crystal; space group; functional; remark; formation energy from the elements [eV/atom]
ScBiS₂; C2/c; HSE; -; -1.39
Rh₅Pd; P4/mmm; rSCAN; -; 0.03
Zr3SSeTe4; P3m1; rev-vdW-DF2; -; -1.14
α-BiB3O6; C2; revTPSS; doubtful: it includes the strain energy of another functional's geometry; -2.12